{"formula": "orthorhombic Ni1 Sc1 W1", "sg": "#74", "xc": "r2SCAN", "remark": "doubtful: it includes the strain energy of another functional's geometry", "ΔEf [eV per atom]": -0.06}
{"formula": "trigonal Al3 Pt2 Ru4 Ti3", "sg": "#164", "xc": "r2SCAN", "remark": "doubtful: it includes the strain energy of another functional's geometry", "ΔEf [eV per atom]": -0.99}